DFT results

crystal, space group, method, remark, energy relative to the composition-weighted average of BaSnF6 and SrSnF6 in their R-3m forms [meV per atom]
Ba1 F12 Sn2 Sr1, "R-3m, No. 166", DFT-PBEsol, doubtful: the cell and its end members may not have kept one structure, -0.184